Simulation summary

When P substituting for O (2-fold site) in α-V2O5 (Pmmn) (1 in 20) is calculated with r2SCAN (remark: doubtful: two programs disagree under PBEsol), the substitution energy E_sub is 5.62 eV.
When substitutional phosphorus on the selenium site (PSe) in MgCd3Se4 (P-43m, #215) (1/16 substitution) is calculated with PBEsol, the substitution energy E_sub is 2.29 eV.
We ran PET-MAD-S 1.6 (machine-learned potential) on substitutional strontium on the yttrium site (SrY) in YCuSe2 (P21/c, #14) (1/8 substitution) and found that its substitution energy E_sub is 0.75 eV.
When substitutional tellurium on the chlorine site (TeCl) in Rb2NbCl6 (Fm-3m, #225) (1/24 substitution) is calculated with HSE06 (remark: doubtful: the cells may be in different spin or electronic states, so their differences needn't come from the stated change), the substitution energy E_sub is 1.16 eV.
When substitutional molybdenum on the manganese site (MoMn) in TiMnRuAl (F-43m, #216) (1/8 substitution) is calculated with optPBE-vdW (remark: doubtful: it includes the strain energy of another functional's geometry), the substitution energy E_sub is 0.99 eV.
We ran PET-OMat-S (machine-learned potential) on Ag substituting for Pd (site 2 of 3) in Hf4RhPd3 (Pm) (1 in 12) and found that its substitution energy E_sub is 1.56 eV.
When Te substituting for P in Ga4PAsSb2 (I-4) (1 in 4) is calculated with r2SCAN (remark: doubtful), the substitution energy E_sub is 1.11 eV.
When S substituting for Se in SnSe (I4/mmm) (1 in 18) is calculated with LDA (remark: doubtful: it includes the strain energy of another functional's geometry), the substitution energy E_sub is -0.26 eV.
When Sn substituting for V in TiVMo6 (P4/mmm) (1 in 4) is calculated with rev-vdW-DF2 (remark: doubtful: it includes the strain energy of another functional's geometry), the substitution energy E_sub is 1.84 eV.
When Mn substituting for Ti in TiV3In2C2 (P3m1) (1 in 4) is calculated with mBEEF (remark: doubtful: it includes the strain energy of another functional's geometry), the substitution energy E_sub is 1.64 eV.
When substitutional oxygen on the nitrogen site (ON) (next to 3 Mo and 3 Ru) in Mo2CrRuN4 (P-3m1, #164) (1/16 substitution) is calculated with PBEsol, the substitution energy E_sub is -1.09 eV.
When substitutional oxygen on the nitrogen site (ON) (site 2 of 7) in YSc5AlN7 (Cm, #8) (1/14 substitution) is calculated with LDA (remark: doubtful: it includes the strain energy of another functional's geometry), the substitution energy E_sub is -3.03 eV.
We ran r2SCAN on substitutional gallium on the gold site (GaAu) in In2Au2Sn (P-3m1, #164) (1/12 substitution) and found that its substitution energy E_sub is 0.44 eV.
When substitutional magnesium on the gallium site (MgGa) (next to 4 As) in GaAlAsSb (R3m, #160) (1/8 substitution) is calculated with SevenNet-l3i5 (machine-learned potential), the substitution energy E_sub is -0.51 eV.
We ran PET-OMAD-S (machine-learned potential) on Ag substituting for Zn in Ca3Mg7Zn2 (R-3m) (1 in 8) and found that its substitution energy E_sub is -0.17 eV.
When substitutional hafnium on the strontium site (HfSr) in Ba3Sr2In4 (P-3m1, #164) (1/8 substitution) is calculated with HSE06 (remark: doubtful: it includes the strain energy of another functional's geometry), the substitution energy E_sub is 1.65 eV.
We ran r²SCAN+SOC on Te substituting for As in BiAsSe (Pnma) (1 in 8) (remark: doubtful: it includes the strain energy of another functional's geometry) and found that its substitution energy E_sub is 0.02 eV.
We ran HSE06 on Lu substituting for Nb in B-Nb2O5 (C2/c) (1 in 8) (remark: doubtful: it includes the strain energy of another functional's geometry) and found that its substitution energy E_sub is 3.75 eV.
We ran r2SCAN on Sr substituting for La (site 2 of 2) in La5GaTe8 (I-4) (1 in 10) and found that its substitution energy E_sub is 1.03 eV.
We ran SOGGA on substitutional cobalt on the titanium site (CoTi) in D019 Ti3In (P63/mmc, #194) (1/18 substitution) (remark: doubtful: it includes the strain energy of another functional's geometry) and found that its substitution energy E_sub is 0.67 eV.
We ran HSE06 on substitutional bismuth on the tin site (BiSn) in Al2SnWO8 (Cm, #8) (1/4 substitution) and found that its substitution energy E_sub is 3.34 eV.
We ran PBEsol+D3(BJ) on substitutional antimony on the magnesium site (SbMg) in BaMgSiS4 (P21/m, #11) (1/4 substitution) (remark: doubtful: it includes the strain energy of another functional's geometry) and found that its substitution energy E_sub is 3.87 eV.
We ran PBEsol on substitutional platinum on the lead site (PtPb) in pyrite-type PbO2 (1/8 substitution) and found that its substitution energy E_sub is 0.94 eV.
When Sb substituting for Ge in Mg8SiGe3 (Pm-3m) (1 in 6) is calculated with PBEsol, the substitution energy E_sub is 0.08 eV.
We ran optPBE-vdW on Ag substituting for Cu in K2CuP (Cmcm) (1 in 8) (remark: doubtful: it includes the strain energy of another functional's geometry) and found that its substitution energy E_sub is 0.03 eV.
We ran r²SCAN-L on substitutional platinum on the aluminum site (PtAl) in 211 MAX phase Ti2AlC (1/8 substitution) (remark: doubtful: it includes the strain energy of another functional's geometry) and found that its substitution energy E_sub is -0.16 eV.
When Ga substituting for Cd (next to 1 S and 3 Te) in Cd3Zn5S2Te6 (Cm) (1 in 6) is calculated with SCAN+rVV10 (remark: doubtful: it includes the strain energy of another functional's geometry), the substitution energy E_sub is 0.90 eV.
We ran PET-OMAD-S (machine-learned potential) on Al substituting for Si (next to 1 Mo, 5 Si and 4 W) in HfW2MoSi8 (Fmmm) (1 in 16) and found that its substitution energy E_sub is 0.33 eV.
We ran vdW-DF2 on substitutional silicon on the aluminum site (SiAl) (site 2 of 3) in InAl3P4 (Pm, #6) (1/12 substitution) (remark: doubtful: it includes the strain energy of another functional's geometry) and found that its substitution energy E_sub is 2.64 eV.
When substitutional phosphorus on the silicon site (PSi) (site 3 of 5) in Ge3Si5 (P2/m, #10) (1/20 substitution) is calculated with LDA, the substitution energy E_sub is 0.21 eV.
We ran AM05 on Pt substituting for Tl in TlBiSSe (R3m) (1 in 7) (remark: doubtful: it includes the strain energy of another functional's geometry) and found that its substitution energy E_sub is 2.32 eV.
When V substituting for Ta (next to 8 Mo and 6 Ta) in Ta3Mo5 (I4mm) (1 in 12) is calculated with HSE06, the substitution energy E_sub is 0.30 eV.